Simulation summary

Sn4S3Se2Te3 (Pm), -3.6% uniaxial strain along [010], other dimensions held; optB86b-vdW; mean density of states in a window of roughly ±0.4 eV centred on E<sub>F</sub>: 0.327 states/eV per atom
ordered ZnSe<sub>0.5</sub>Te<sub>0.5</sub> (#156); PET-OMat-S (machine-learned potential); bulk modulus B: 47 GPa
CrMn<sub>2</sub>ScN (chromium manganese scandium nitride) (#123); LDA; ρ<sub>calc</sub>: 6.687 g/cm^3; average distance from each atom to its closest neighbor: 2.046 Å; lattice constant a: 3.802 Å; length of lattice vector c: 7.588 Å; average distance from the Sc site to its 12 nearest neighbors: 2.687 Å
CsV<sub>2</sub>P<sub>2</sub> (cesium vanadium phosphide) (#139); PET-OMat-S (machine-learned potential); bulk modulus B: 37 GPa
LaPd<sub>2</sub>Ge<sub>2</sub> (lanthanum palladium germanide) (#139); LAK; mean density of states in a window of roughly ±0.2 eV centred on E<sub>F</sub>: 0.493 states/eV per atom
CrMnSe<sub>2</sub> (chromium manganese selenide) (#123); PBE; atomic volume: 19.3 Å³/atom
W<sub>2</sub>Se (tungsten selenide) (#129); PBE+D3(BJ); ρ<sub>calc</sub>: 14.36 g/cm^3; average distance from each atom to its closest neighbor: 2.659 Å; lattice constant a: 3.159 Å; length of lattice vector c: 10.36 Å; average W-site bond length (first coordination sphere): 2.892 Å
Pb4SSe2Te (Cm), -1.5% biaxial strain in the (100) plane; GFN1-xTB (tight binding); atomic volume: 26.0 Å³/atom
In<sub>2</sub>NP (#160); PBEsol; lattice constant a: 3.818 Å; length of lattice vector c: 19.15 Å; ρ<sub>calc</sub>: 5.658 g/cm^3; average distance from each atom to its closest neighbor: 2.267 Å
GaBAs<sub>2</sub> (#160), at 6 GPa; PBE; lattice constant a: 3.650 Å; length of lattice vector c: 18.36 Å; ρ<sub>calc</sub>: 5.417 g/cm^3; average distance from each atom to its closest neighbor: 2.160 Å; shortest center-to-vertex distance in the B coordination polyhedron: 2.050 Å; longest center-to-vertex distance in the B coordination polyhedron: 2.197 Å
zirconium chloronitride, freestanding sheet, -0.75% uniaxial strain in its plane, at right angles to a shortest lattice vector; r2SCAN; ΔE vs. the undeformed cell: 0.507 meV atom⁻¹; uniaxial stress as force per unit width (positive for tension): -0.968 N/m
InGaZnO4 (R3m), +2.4% biaxial strain in the (0001) plane; PBEsol; lattice constant a: 3.397 Å; length of lattice vector c: 25.20 Å; ρ<sub>calc</sub>: 6.210 g/cm^3; average distance from each atom to its closest neighbor: 1.990 Å; shortest center-to-vertex distance in the O coordination polyhedron: 1.928 Å; longest center-to-vertex distance in the O coordination polyhedron: 2.220 Å; vs measured: InGaZnO4 (R-3m): density = 6.1 g/cm³ (single crystal, epitaxial film, X-ray reflectivity)
SrCa2F6 (I4/mmm), +2% biaxial strain in the (001) plane; r²SCAN+D3(BJ) (remark: without LO-TO splitting); highest-frequency Γ mode without LO–TO splitting: 404 cm-1
MgCaO2 (P3m1); PBEsol; ΔH<sub>f</sub>: -2.71 eV per atom
Ta2O5 (Cmcm); HSE06; computed band gap: 4.56 eV; vs measured: Ta2O5 (phase not stated): band gap = 4.0 eV (n-type)
ordered WS<sub>1.5</sub>Te<sub>0.5</sub> (#187), P3m1 order with 15% unlike pairs; HSE06 (remark: doubtful: it includes the strain energy of another functional's geometry); E − E(P3m1 order, 20% unlike pairs): 7.000 meV atom⁻¹